First-principles data

At the PBE level, a neutral vacant Sr site (9-fold site) in SrSi₂ (space group Pnma) (in the silicon-rich limit, using a cell of 24 atoms) (remark: doubtful: it includes the strain energy of another functional's geometry) shows a defect formation energy of 2.93 eV.
According to TPSS, a neutral Ti vacancy in TiTaAl6 (space group P4/mmm) (32-atom cell, from the pure elements) (remark: doubtful: it includes the strain energy of another functional's geometry) has a defect formation energy of 2.87 eV.